Simulation summary

compound, space group, system, method, remark, result
gas-phase reaction Hf(MeCp)2(CH3)2 + Si(OH)(CH3)(OSiH3)2 → Hf(OSi(CH3)(OSiH3)2)(MeCp)(CH3)2 + MeCpH, -, second reactant: a molecular model of a silanol beside a methyl; surface modeled: a low-k organosilicate; MeCpH: 1-methylcyclopentadiene, ωB97X-D3(BJ), -, "activation entropy at 298 K and 1 bar (from separated reactants, singlet path) -219.2 J/(mol K); zero-point contribution to the activation enthalpy (from separated reactants, singlet path) -10.1 kJ/mol"
single Ru adatom on monolayer WSe2 under 1.5% of biaxial tension, -, -, rev-vdW-DF2, the same calculation in r2SCAN+rVV10 missed its lab check on metal adatoms, adsorption energy from the free atom (negative if bound) -2.602 eV
α-Al2O3, -, "Ga dopant on an Al site complexed with a La dopant on an Al site, charge +2, spin 1, about C1 symmetry, nucleus: Ga with 5 O at 1.82 to 2.13 Å, part of the defect, 2.37 Å from the atom with the most spin", DFT-HSE06, -, quadrupole coupling eQVzz/h of ⁶⁹Ga 29.5 MHz; field-gradient asymmetry η 0.73; net spin on the atom (in its Voronoi cell) -0.006 electrons; net s spin on the atom (in its PAW sphere) -0.003 electrons; net p spin on the atom (in its PAW sphere) -0.007 electrons; net d spin on the atom (in its PAW sphere) 0.001 electrons
bare monoclinic HfO2(-111), -, "I atom (bonded to Hf of the surface; accepting an H bond from O) of reacted HI (split into I (on Hf) and H (on O)), coverage 0.76 per nm²", r2SCAN ΔSCF on r2SCAN+rVV10 geometries, not checked against measurements; other products may be lower, core-level I 3d5/2 binding-energy shift (relative to I bonded to H in gaseous HI) -3.42 eV; initial-state part of the I 3d5/2 shift (relative to I bonded to H in gaseous HI) -1.21 eV; final-state (screening) part of the I 3d5/2 shift (relative to I bonded to H in gaseous HI) -2.21 eV
bare Ru(0001), -, "band of the antisymmetric N-C stretch of CH3 bonded to N (mixed with the rock of CH3 bonded to N; the lower in wavenumber of 2 such; 2 modes per cell) at the reacting site after the step Ta(NMe2)5 → Ta(NMe2)4* + NMe2*, 1.0 nm² cell", r2SCAN+rVV10, not checked against measurements; the product may have lower forms, "infrared intensity (per cell, field normal to the surface) 0.2 km/mol"
otherwise H-terminated 3C-SiC(001)-(2×1) surface, -, "reaction SiF4(g) → SiF3* + F* (dissociative adsorption) at the two atoms of one dimer (bare Si and bare Si), 1.52 nm² surface cell", HSE06-D3(BJ)//r2SCAN+rVV10, not checked against measurements, adsorption energy before reaction (negative if bound) -0.37 eV; reaction energy (from the separated reactants to the product) -3.02 eV
amorphous In-Ga-Zn oxide (In:Ga:Zn = 3:2:1), -, "O atom (bonded to 2 In and 1 Ga; 2.63 Å from the defect) at an O vacancy with two H 2.1 and 4.1 Å away (charge +2; as one H on metal and a hydroxyl; the missing O was bonded to 1 In and 2 Ga; the metals nearest to the vacant site are Ga at 2.4 Å, In at 2.5 Å, Ga at 2.6 Å, In at 3.2 Å and In at 3.3 Å)", HSE06 on r2SCAN geometries, such values missed their lab check; a learned potential made the glass, quadrupole coupling C_Q of ¹⁷O 5.65 MHz
alpha-Ga2O3, R-3c, "Sr on Ga's site, with the pure elements as reservoirs", DFT-HSE06, not checked against measurements, formation energy with Fermi level in mid gap 1.38 eV; most stable charge with Fermi level in mid gap -1 e; formation energy with Fermi level at valence band top (charge +3) 0.01 eV; formation energy with Fermi level at valence band top (charge +1) 1.45 eV; formation energy with Fermi level at valence band top (charge -1) 3.70 eV
Zr, P63/mmc, "Y migration by the vacancy mechanism, on Zr's site, paired with a vacancy of Zr", DFT-r2SCAN, not checked against measurements, migration barrier (within the (001) plane) 0.76 eV; upper bound on the migration barrier (in all three dimensions) 0.78 eV; top of the highest hop in which the guest moves (above the lowest guest-vacancy pair) 0.46 eV; solute-vacancy binding energy (positive if they attract) 0.16 eV
SiO2 on strained Si0.5Ge0.5(001) lattice-matched in plane to Si, -, O atom (bonded to 2 Si at 1.63 to 1.64 Å with an angle of 132°; 2.5 Å from the defect's centre; 2.8 Å into the amorphous SiO2 from the interface) at an O vacancy (charge 0; 2.7 Å into the amorphous SiO2 from the interface) in a stack, HSE06 ΔSCF, atoms' shifts narrowly missed their lab check; one small model of the interface; the alloy is an ordered stand-in, core-level O 1s binding-energy shift (relative to the mean line inside the amorphous SiO2 without the defect) -0.48 eV
interstitial W atom in organosilicate glass (SiCOH) with a single methyl group per Si, -, averaged over the lowest-energy site in each cell, DD-PBE0 on r2SCAN geometries, not checked against measurements; the glass is a bond-switching model, transition level above valence band (+1/0) 4.82 eV
wurtzite ZnO with zirconium substituted on 4.17% of cation sites and a compensating cation-vacancy concentration of 4.17% of cation sites, -, "zero external stress, single Zn44Zr2O48 SQS cell, concerted ferroelectric switching via layered hexagonal geometry", DFT-PBEsol, the same calculation in r2SCAN+rVV10 missed its lab check; real films switch at far lower fields, intrinsic coercive field from the path's steepest slope (forward) 13.3 MV/cm; intrinsic coercive field from the path's steepest slope (backward) 13.3 MV/cm
wurtzite GaN, P63mc, "Ca on Ga's site next to S on N's site, charge +1, spin 1/2, about Cs symmetry, nucleus: Ga with 4 N at 1.90 to 2.02 Å, 2.02 Å from the atom with the most spin", DFT-HSE06, the isotropic part lacks core polarization, isotropic ⁶⁹Ga hyperfine coupling a -64.0 MHz; axial ⁶⁹Ga hyperfine coupling b (A∥ = a + 2b) -2.16 MHz
V_As + 2H defect close to the interface of Al2O3 on In0.5Ga0.5As(001) with cation termination, -, "2.0 Å deep in In0.5Ga0.5As, from interface 1 at its cation-terminated top (001) face bordering Al2O3", TASK, one site in one model; a metastable level in HSE06; includes a wider rearrangement of the stack; the same calculation in HSE06 missed its lab check, transition level above valence band of In0.5Ga0.5As (+1/0) 0.57 eV; transition level above valence band of In0.5Ga0.5As (0/-1) 0.41 eV
A-type La2O3, -, "Zr dopant on a La site complexed with a missing O atom, charge +2, spin 1/2, on the O site with 4 La at a mean 2.39 Å, about C3v symmetry, nucleus: La with 7 O at 2.37 to 2.72 Å, 3.92 Å from the atom with the most spin, mean of 3 alike", DFT-HSE06, "hardly checked against measurements for such a metal; the orbital term is left out, and may be large; the isotropic part lacks core polarization", isotropic ¹³⁹La hyperfine coupling a 17.6 MHz; axial ¹³⁹La hyperfine coupling b (A∥ = a + 2b) 0.33 MHz
bare β-Si3N4(0001), -, "Ti atom (bonded to 4 O, and to N of the surface) of intact adsorbed Ti(OiPr)4, coverage 0.67 per nm²", r2SCAN ΔSCF on r2SCAN+rVV10 geometries, "not checked against measurements; the surface is metastable, as it has a lower form; less sure, as electrons probably drifted into a level that the hole pulls down; less sure for a transition metal in a compound", core-level Ti 2p3/2 binding-energy shift (relative to Ti bonded to 4 O in gaseous Ti(OiPr)4) 0.75 eV; final-state (screening) part of the Ti 2p3/2 shift (relative to Ti bonded to 4 O in gaseous Ti(OiPr)4) -1.71 eV